The reaction N-H* + Hf(NEtMe)4 → N-Hf(NEtMe)3* + HNEtMe (Hf(NEtMe)4 = tetrakis(ethylmethylamido)hafnium) at a full inhibitor layer of acetic acid (bound by AcOH + NH2* → C2H3O2* + NH3; 4.3 per nm²) on amorphous Si3N4 with 4.3 NH2 and 4.3 NH per nm² (1.16 nm² cell, gas at 10 Pa) was studied in transition-state theory on r²SCAN+rVV10 (remark: not checked against measurements; crowded by its periodic images; its edge-sharing tetrahedra may be unusually reactive; one patch of a glass that a learned potential made; the slab has a lower form; with estimated vibrations), where its Arrhenius activation energy of the reaction from the adsorbed state (250 °C) equals 1.93 eV, its log10 of the prefactor of the reaction from the adsorbed state in s⁻¹ (250 °C) equals 9.9 and its log10 of the rate constant of the reaction from the adsorbed state in s⁻¹ (250 °C) equals -8.8.